Computed values

Within GGA-PBE, hexagonal LiCo₆P₄ in P-6m2 (+3% biaxial strain in the (10-10) plane) is found to have a calculated energy band gap of 0.0 eV.
trigonal GeSnS₃Se in P3m1 (-3% biaxial strain in the (0001) plane) was studied in HSE (remark: doubtful: the step to a band edge, which was taken from another method's bands, may not hold here), where its calculated energy band gap equals 0.2 eV.
monoclinic HfZrCN in P2/m (-1% uniaxial strain along [001]) was studied in optB86b-vdW, where its calculated energy band gap equals 0.0 eV.
trigonal ScSnGeSbSe₅ in P3m1 (+1% biaxial strain in the (0001) plane) was studied in r2SCAN0, where its calculated energy band gap equals 1.6 eV.